H2S(aq), singlet; ligand, in any protonation state: sulfide; B3LYP-D4/C-PCM with no outer waters; bond length r(S-H) at the H bearing the most positive charge 1.349 Å; ZPE correction 38.9 kJ mol⁻¹
aqueous HS2O3⁻, singlet, protonated at S; ligand, in any protonation state: thiosulfate; B3LYP-D4/C-PCM with no outer waters; bond length r(S-H) at the H bearing the most positive charge 1.351 Å; ZPE correction 57.0 kJ mol⁻¹